GGA-PBEsol run on AgTaNb2W4 (C2/m, monoclinic) (remark: without LO-TO splitting) finished: maximum zone-center phonon frequency (no LO-TO splitting) = 266 cm⁻¹
r²SCAN run on IrNiSn4 (R-3m, rhombohedral) (remark: without LO-TO splitting) finished: maximum zone-center phonon frequency (no LO-TO splitting) = 182 cm⁻¹
PET-OMAD-S (machine-learned potential) run on IrPdCuGa (F-43m, cubic) (remark: without LO-TO splitting) finished: maximum zone-center phonon frequency (no LO-TO splitting) = 211 cm⁻¹
HSE run on Ga2Al2N3P (Cmm2) (remark: without LO-TO splitting) finished: maximum zone-center phonon frequency (no LO-TO splitting) = 613 cm⁻¹
r²SCAN run on Ta2O5 (Cmmm), at 6 GPa (remark: without LO-TO splitting) finished: maximum zone-center phonon frequency (no LO-TO splitting) = 900 cm⁻¹
HSE run on Ga3BAs4 (P-4m2) (remark: without LO-TO splitting) finished: maximum zone-center phonon frequency (no LO-TO splitting) = 594 cm⁻¹
PET-OMat-S (machine-learned potential) run on Al3PSb2 (P3m1) (remark: without LO-TO splitting) finished: maximum zone-center phonon frequency (no LO-TO splitting) = 406 cm⁻¹
r²SCAN run on MgHgBeS3 (Imm2, orthorhombic) (remark: without LO-TO splitting) finished: maximum zone-center phonon frequency (no LO-TO splitting) = 530 cm⁻¹
PET-MAD-S 1.6 (machine-learned potential) run on Ti2Rh (I4/mmm, tetragonal), ε = -3% along [001], all other strain components zero (remark: without LO-TO splitting) finished: maximum zone-center phonon frequency (no LO-TO splitting) = 351 cm⁻¹
GGA-PBEsol run on RbK2H2F (I4/mmm, tetragonal), +1.5% biaxial strain parallel to (001) (remark: without LO-TO splitting) finished: maximum zone-center phonon frequency (no LO-TO splitting) = 749 cm⁻¹
PET-OMAD-S+D3(BJ) (machine-learned potential) run on Li2ZnI4 (Cmmm, orthorhombic) (remark: without LO-TO splitting) finished: maximum zone-center phonon frequency (no LO-TO splitting) = 327 cm⁻¹
r²SCAN run on Rb2SCl6 (Fm-3m, cubic), uniaxial [111] strain of +1% (remark: without LO-TO splitting) finished: maximum zone-center phonon frequency (no LO-TO splitting) = 343 cm⁻¹